Calculated properties

SOGGA run on Ga6P2As3Sb (Pm), Si substituting for Ga (next to 1 As and 3 P), 1 in 12 finished: computed gap between filled and empty levels = 0.000 eV
rVV10 run on In3Ga5Te4Se4 (Pm) finished: computed gap between filled and empty levels = 0.079 eV
PBEsol run on Al7As3Sb4 (R3m, rhombohedral), neutral antimony vacancy (site 3 of 4), supercell of 42 atoms finished: computed gap between filled and empty levels = 0.000 eV
PBE0 run on Al2BAs3 (I-4m2), neutral As-on-B antisite, 30-atom cell finished: computed gap between filled and empty levels = 1.019 eV
HSE06 run on F6RhZn (R-3, rhombohedral), antimony substituting for rhodium, sublattice concentration 1/4 (remark: doubtful: the k-mesh, or the interpolation on it, may be too coarse) finished: computed gap between filled and empty levels = 0.056 eV
LDA run on Cu2Se4SnZn (I-42m, tetragonal), bismuth substituting for selenium, sublattice concentration 1/16 finished: computed gap between filled and empty levels = 0.000 eV
r2SCAN run on HfS6SnTi (P3m1, trigonal), vanadium substituting for hafnium, sublattice concentration 1/4 (remark: doubtful: the run may have ended in a false, metastable or unconverged electronic or spin state) finished: computed gap between filled and empty levels = 0.000 eV
r²SCAN+D3(BJ) run on FrSnBr3 (Pm-3m), Al substituting for Sn, 25% Al finished: computed gap between filled and empty levels = 0.000 eV